r2SCAN+rVV10 run on a free-standing (001) film of 6 cation layers cut from antipolar orthorhombic (Pbca) HfO2, indexed on a 10.0 × 5.2 × 5.0 Å cell, bare (remark: not checked against measurements) finished: mean cation Bader charge in cation layer 1 (counted from the surface, mean of both faces) = 2.59 e, mean cation Bader charge in cation layer 2 (counted from the surface, mean of both faces) = 2.64 e, mean cation Bader charge in cation layer 3 (counted from the surface, mean of both faces) = 2.66 e
r2SCAN+rVV10 run on free-standing (001) slab of polar orthorhombic (Pca21) Hf0.5Zr0.5O2 with 2 cation layers, in-plane cell relaxed, areas from the as-cut cell, no adsorbates, polar axis along [001], Hf and Zr on alternating planes, faces identified by the as-cut polarization (remark: not checked against measurements; the film left that phase as it relaxed, and what it became depends on the search) finished: mean cation Bader charge in cation layer 1 (counted from the polarization's positive face) = 2.60 e, mean cation Bader charge in cation layer 2 (counted from the polarization's positive face) = 2.60 e
r2SCAN+rVV10 run on M-phase (P21/c) ZrO2 (111) film with 5 layers of metal ions and vacuum on both sides, under +1.5% biaxial strain, clean surfaces (remark: not checked against measurements) finished: mean cation Bader charge in cation layer 1 (counted from the surface, mean of both faces) = 2.63 e, mean cation Bader charge in cation layer 2 (counted from the surface, mean of both faces) = 2.67 e, mean cation Bader charge in cation layer 3 (counted from the surface, mean of both faces) = 2.67 e